Calculated properties

Calculations on HfNi7Mn8 in I4/mmm, No. 139 (close dopant pair) with DFT-r2SCAN yield a d_min(Hf–Hf) of 2.857 Å.